| crystal | symmetry | method | result |
|---|---|---|---|
| ZrNbW | Imma | r2SCAN | magnitude of C_Q(Nb) 29.8 MHz; highest nuclear quadrupole resonance frequency of niobium 4.80 MHz; electric field gradient V_zz at W 9.94 ×10²¹ V/m²; η_Q(W) 0.83 |
| indium chromium plutonium oxide (In2CrPuO8) | Cmmm | r2SCAN+U | magnitude of C_Q(Cr) 32.6 MHz; highest nuclear quadrupole resonance frequency of chromium 16.5 MHz |